Q: What does transition-state theory on PBEsol give for a single titanium adatom at a close-packed step of Nb(110) (remark: the same calculation in r2SCAN+rVV10 missed its lab check on barriers; functionals disagree on its spin)?
A: The rate constant k(25 °C) per path for hops along the step's lower edge is 1.4e+07 s⁻¹, the rate constant k(100 °C) per path for hops along the step's lower edge is 1.6e+08 s⁻¹, the rate constant k(250 °C) per path for hops along the step's lower edge is 2.7e+09 s⁻¹ and the rate constant k(400 °C) per path for hops along the step's lower edge is 1.3e+10 s⁻¹.

Q: What does transition-state theory on RPBE with r2SCAN+rVV10's prefactor give for a single Zn adatom at a triangular-microfacet step edge (B step) on the (111) face of Ir (remark: the same calculation in r2SCAN+rVV10 missed its lab check on barriers)?
A: The rate constant k(25 °C) per path for hops along the step's lower edge is 4e+08 s⁻¹, the rate constant k(100 °C) per path for hops along the step's lower edge is 2.2e+09 s⁻¹, the rate constant k(250 °C) per path for hops along the step's lower edge is 1.5e+10 s⁻¹ and the rate constant k(400 °C) per path for hops along the step's lower edge is 4.5e+10 s⁻¹.

Q: What does transition-state theory on RPBE with r2SCAN+rVV10's prefactor give for one Mn adatom at the A step of Ag(111), the step with a square microfacet (remark: the same calculation in r2SCAN+rVV10 missed its lab check on barriers; the adatom is metastable, as it's lower once it enters or rearranges the surface)?
A: The rate constant k(25 °C) per path for hops along the step's lower edge is 3.3e+07 s⁻¹, the rate constant k(100 °C) per path for hops along the step's lower edge is 3.4e+08 s⁻¹, the rate constant k(250 °C) per path for hops along the step's lower edge is 4.8e+09 s⁻¹ and the rate constant k(400 °C) per path for hops along the step's lower edge is 2.1e+10 s⁻¹.

Q: What does transition-state theory on r2SCAN+rVV10 give for a single bismuth adatom at a close-packed step of Mo(110) (remark: this method missed its lab check on barriers; the slab's magnetism may be an artefact)?
A: The rate constant k(25 °C) per path for hops along the step's lower edge is 43000 s⁻¹, the rate constant k(100 °C) per path for hops along the step's lower edge is 1.4e+06 s⁻¹, the rate constant k(250 °C) per path for hops along the step's lower edge is 7e+07 s⁻¹ and the rate constant k(400 °C) per path for hops along the step's lower edge is 6.2e+08 s⁻¹.

Q: What does transition-state theory on PBEsol with r2SCAN+rVV10's prefactor give for a single Ni adatom at a close-packed step of W(110) (remark: the same calculation in r2SCAN+rVV10 missed its lab check on barriers)?
A: The rate constant k(25 °C) per path for hops along the step's lower edge is 3000 s⁻¹, the rate constant k(100 °C) per path for hops along the step's lower edge is 210000 s⁻¹, the rate constant k(250 °C) per path for hops along the step's lower edge is 2.6e+07 s⁻¹ and the rate constant k(400 °C) per path for hops along the step's lower edge is 3.7e+08 s⁻¹.